## Co4HfZrSi4 (space group C2/m), (010) surface, 3.7 Å film
PET-OMat-S (machine-learned potential) results
specific surface energy: 2.3 J/m^2